Formula; Space group; System; Method; Remark; Result
the aqueous cleavage of the Ge-Si bond of Ge(SiH3)(OH)2-SiH3 (a cluster model of SiGe) by F⁻; -; 3 further explicit waters, etchant at 1 mol/L, associative path; LC-ωPBE-D3(BJ)/SMD//B3LYP-D4; "this method missed its lab check; ωB97M-V's barriers for Ge and SiGe are far above those from measured etch rates"; "ΔG‡(25 °C, largest rise from reactants or any earlier minimum) 141.6 kJ mol⁻¹; base-10 logarithm of the per-bond Eyring rate in s⁻¹ at 25 °C and an etchant concentration of 1 mol L⁻¹ -12.0"
isolated slab with 5 metal-atom layers built from bulk ferroelectric Pca21 HfO2 in the (111) orientation; -; c-axis polarization, 3 H2O added to each side of the slab, in-plane cell area 45 Å²; r2SCAN+rVV10; not checked against measurements; "mean M–(μ_3-O) bond distance on the face with positive bound charge 2.11 Å; average Bader charge of 3-fold coordinated O on the positive polar surface -1.32 e; mean M–(μ_4-O) bond distance on the face with positive bound charge 2.19 Å; average Bader charge of 4-fold coordinated O on the positive polar surface -1.34 e; average bond length of OH coordinated to 1 cation on the positively polarized surface 2.08 Å; average net Bader charge of 1-fold cation-coordinated OH at the positive polar surface -0.69 e"
alpha-Al2O3; R-3c; Cu on Al's site; HSE06; this method missed its lab check on levels; "no-phonon line energy for hole trapping by the defect in charge state -2 5.11 eV; relaxation energy for hole capture in charge state -2 1.62 eV; average phonon energy ⟨ħω⟩ for hole trapping at a defect of charge -2 64 meV; S (Huang–Rhys, lower bound) for h⁺ capture at q = -2 25.3; classical barrier height Eb for nonradiative h⁺ capture at q = -2 1.89 eV; peak emission energy Eem for hole capture at charge -2 (if radiative) 3.50 eV"
MoCl5 adsorbed on Si-terminated Mo3Si(110); -; -; detailed balance with unit sticking on r2SCAN+rVV10//rev-vdW-DF2; the same calculation in rev-vdW-DF2 missed its lab check on binding energies; "log10 of the desorption rate constant in s⁻¹ at 200 °C -22.1; log10 of the desorption rate constant in s⁻¹ at 300 °C -15.1; log10 of the desorption rate constant in s⁻¹ at 400 °C -10.2"
a-InGaO (In:Ga = 2:1); -; O atom (bonded to 4 In at 2.08 to 2.42 Å), pristine, quenched model 1; HSE06 on r2SCAN geometries; "such values missed their lab check; a learned potential made the glass"; ¹⁷O quadrupole coupling C_Q (eQV_zz/h) 3.02 MHz
amorphous SiO2 with 4.1 OH/nm²; -; "WCl5 adsorbed on a full inhibitor layer of bis(dimethylamino)dimethylsilane (bound by SiMe2(NMe2)2 + H* → SiC4H12N* + C2H7N; 2.1 per nm²), A = 1.45 nm² per cell"; r2SCAN+rVV10; "not checked against measurements; one patch of a glass that a learned potential made; the slab has a lower form"; non-dissociative adsorption energy (negative if bound) -1.11 eV
BH2OH adsorbate on Mo(111); -; -; optB88-vdW//rev-vdW-DF2; the same calculation in rev-vdW-DF2 missed its lab check; "adsorption energy E_ads (negative = bound) -1.76 eV; E_form (ref. BH3(g), H2O(g), H2(g)) -3.21 eV"
wurtzite-structure AlN containing 8.33 at.% magnesium and 8.33 at.% silicon relative to total cations; -; 0 GPa, Al40Mg4Si4N48 quasirandom supercell, single configuration; PBEsol; the same calculation in r2SCAN+rVV10 missed its lab check; "high-frequency dielectric constant perpendicular to the c axis 4.58; high-frequency relative permittivity ε∞ along c 4.82"
CsCl-type IrAl(110) capped with a thin melt-quenched Al2O3 layer; -; 49×10¹⁴ atoms/cm² in the layer, 2-sample average, 101 Å² lateral cell; LAK + Boltzmann transport; "the same calculation in r2SCAN missed its lab check on pure metals; a learned potential made the layer; a wider cell would probably scatter more"; "non-specularity 1 − p of electron scattering (0 if specular) 0.409; resistivity increase due to surface scattering times film thickness, per surface, for thick films, averaged over the direction of current flow 19.95 μΩ cm nm; thickness-normalized surface resistivity contribution, Δρ·t per surface, thick film, [001] current direction 10.86 μΩ cm nm; thickness-normalized surface resistivity contribution, Δρ·t per surface, thick film, [1-10] current direction 29.31 μΩ cm nm"
amorphous TiO2 with 4.1 OH/nm²; -; dichlorobis(cyclopentadienyl)hafnium adsorbed, 1.46 nm² surface unit cell, gas-phase pressure of 10 Pa; transition-state theory on ωB97M-V//r2SCAN+rVV10; "not checked against measurements; one patch of a glass that a learned potential made"; common logarithm of the fraction of sites occupied by the intact molecule at equilibrium at 250 °C, disregarding reactions -1.5
CoSi2; -; A-type step on the (111) surface, fluorite structure, unreconstructed, terrace ending in a whole Si-Co-Si layer, one layer high, from the vicinal (112) surface with terraces 8.7 Å wide, second lowest-energy edge termination in PBEsol at midway chemical potentials, whose least coordinated atom is Si with 5 neighbours, stoichiometric, for the Si atom with 9 neighbours within 2.76 Å; PBEsol; -; "outward relaxation perpendicular to the vicinal surface relative to the bulk-terminated position 0.03 Å; average relative bond-length change Δd/d_bulk -0.8 %"
electron-attachment-induced cleavage of vapor-phase CH2FCl into neutral CH2F and the atomic chlorine anion; -; -; ωB97M-V//ωB97X-D3(BJ); not checked against measurements; 0 K thermochemical threshold energy 0.04 eV